{"compound": "Y4AlS3", "space_group": "Cmmm", "system": "In substituting for Al, 1 in 4", "method": "HSE06 hybrid DFT", "ΔE_sub [eV]": 0.01}
{"compound": "Rb2CdFCl3", "space_group": "Immm", "system": "Na substituting for Rb, 1 in 10", "method": "MACE-MPA-0 (machine-learned potential)", "ΔE_sub [eV]": 0.73}
{"compound": "cubic LuF3", "space_group": "Pm-3m, no. 221", "system": "point defect Cl_F, 1 in 24", "method": "SevenNet-l3i5 (machine-learned potential)", "ΔE_sub [eV]": 2.93}
{"compound": "hexagonal Ta3MgB8", "space_group": "P6/mmm, no. 191", "system": "point defect Ca_Mg, 1 in 4", "method": "r2SCAN meta-GGA", "ΔE_sub [eV]": -0.50}